PBEsol gives gold at the platinum position in PtNb2Si2 (P4/mbm) (1 in every 6 substituted) an energy of substitution of 1.52 eV.
r2SCAN gives lithium at the magnesium position (site 2 of 3) in Zn3Mg5O8 (P2/m) (1 in every 10 substituted) an energy of substitution of 3.49 eV.
HSE06 predicts that phosphorus at the arsenic position (6-fold site) in PtLa2As2 (P63/mmc) (1 in every 12 substituted) has an energy of substitution of 0.07 eV.
HSE06 predicts that yttrium at the lanthanum position in Ga3Ir4ScLa2 (C222) (1 in every 6 substituted) has an energy of substitution of 0.01 eV.